First-principles data

Crystal; System; Theory; Remark; Co dopant magnetic moment [μB]
NiAl (CsCl structure) Σ3 (112)[1-10] STGB containing Co substituted for Al; 4.98 solute atoms per nm²; DFT (LDA); "the solute changed the boundary's structure; the functionals differ on the solute's moment"; 0.00
fcc Cu Σ9 (221)[1-10] symmetrical tilt grain boundary containing Co; substituting for Cu, 1.3 solute atoms per nm²; DFT (LDA); the solute's site lies off the boundary plane; 1.01